Calculated properties

TaVC2 (space group P-6m2)
functional: PBEsol
Drude ħω_p (c-axis component): 6.769 eV
direction-averaged ρλ: 8.451 10⁻¹⁶ Ω m²
in-plane ρλ product: 10.96 10⁻¹⁶ Ω m²
ρ × λ parallel to the c axis: 5.795 10⁻¹⁶ Ω m²
Poisson's ratio (Hill): 0.358

rock-salt LuS (space group Fm-3m), +1.5% biaxial strain in the (001) plane
functional: PBE
Drude ħω_p (c-axis component): 7.319 eV
direction-averaged ρλ: 9.446 10⁻¹⁶ Ω m²
in-plane ρλ product: 9.610 10⁻¹⁶ Ω m²
ρ × λ parallel to the c axis: 9.134 10⁻¹⁶ Ω m²

AgAlSi (space group P4/nmm)
functional: r2SCAN
remark: doubtful
Drude ħω_p (c-axis component): 3.401 eV

cubic ZrC, (001) biaxial strain, ε = +0.75%
functional: BLYP
remark: doubtful
Drude ħω_p (c-axis component): 2.969 eV

LaAl2Ge2 (space group P-3m1)
functional: PBEsol
remark: doubtful
Drude ħω_p (c-axis component): 2.062 eV
ρ × λ parallel to the c axis: 60.55 10⁻¹⁶ Ω m²

ordered PtGe0.5Si0.5 (space group P4mm)
functional: PBEsol
Drude ħω_p (c-axis component): 4.428 eV
direction-averaged ρλ: 21.73 10⁻¹⁶ Ω m²
in-plane ρλ product: 21.75 10⁻¹⁶ Ω m²
ρ × λ parallel to the c axis: 21.69 10⁻¹⁶ Ω m²
Poisson's ratio (Hill): 0.332
longitudinal wave velocity of the polycrystalline aggregate: 4.510 km s⁻¹